{"formula": "the reaction HCOOH* → COOH* + H* on Mo(321) precovered with 2.4 (Cp) per nm²", "case": "1.67 nm² cell", "xc": "harmonic transition-state theory on rev-vdW-DF2", "remark": "this method missed its lab check on clean surfaces' barriers; the layer has a lower arrangement that the search missed; the barrier may be far too high, as the path may not begin at the reactant's lowest pose; any barrier to entering the layer is left out", "log10 of the reaction probability per collision from the gas (300 °C, if the layer doesn't block it)": 0.0}
{"formula": "the reaction CH3OH* → CH2OH* + H* on Ru(0001) precovered with 1.3 dmpd per nm²", "case": "1.59 nm² cell, dmpd: 2,4-dimethylpentadienyl", "xc": "harmonic transition-state theory on r2SCAN+rVV10//rev-vdW-DF2", "remark": "the same calculation in rev-vdW-DF2 missed its lab check on clean surfaces' barriers; any barrier to entering the layer is left out", "log10 of the reaction probability per collision from the gas (300 °C, if the layer doesn't block it)": -2.1}